With Boltzmann equation in PET-MAD (on a structure that the potential relaxed and DFT didn't), we obtain for tetragonal lanthanum orthovanadate [I41/amd] (temperature: 600) a mean lattice thermal conductivity at 600 K by the Boltzmann equation in a learned potential of 3.40 W/(m K), a lattice thermal conductivity in its best direction at 600 K by the Boltzmann equation in a learned potential of 4.60 W/(m K), a lattice thermal conductivity in its worst direction at 600 K by the Boltzmann equation in a learned potential of 2.80 W/(m K), a ratio of the best direction's lattice thermal conductivity to the worst's at 600 K by the Boltzmann equation in a learned potential of 1.63, a mean lattice thermal conductivity with one isotope of each element at 600 K by the Boltzmann equation in a learned potential of 3.40 W/(m K) and a mean width of the phonons, as a share of their frequency, at 600 K by the Boltzmann equation in a learned potential of 5.0 %.